Simulation summary

Mo6InSi (P4/mmm), constrained to the Mo6AlSi lattice
functional: BLYP
DOS within ~0.2 eV of EF: 0.870 states/eV per atom